When rhombohedral CaPdAuGa (#160) is calculated with PET-OMAD-S (machine-learned potential), the formation energy from the elements is -0.63 eV/atom.
We ran r2SCAN meta-GGA on La2Ni2ON3 (Fmmm) and found that its formation energy from the elements is -1.10 eV/atom.
When orthorhombic ZrTa$_3$Al$_2$ (#42) is calculated with DFT (PBEsol), the formation energy from the elements is -0.17 eV/atom.
When orthorhombic Ga$_2$SSe$_2$ (#44) is calculated with r2SCAN meta-GGA, the formation energy from the elements is -0.74 eV/atom.